zinc blende BAs, substitutional carbon on the arsenic site complexed with the hydrogen interstitial, charge state 0 by r2SCAN meta-GGA (remark: such values missed their lab check, which had only other elements; one k-point can split like atoms by about 0.3 eV) => B 1s ΔBE (initial state, defective minus perfect crystal, 3-atom average at 1.9 Å from the defect center) 0.20 eV, initial-state B 1s core-level shift ΔE_B with respect to the perfect crystal for the atom at 2.0 Å from the defect centre 0.63 eV, initial-state B 1s core-level shift ΔE_B with respect to the perfect crystal for the atom at 4.0 Å from the defect centre -0.14 eV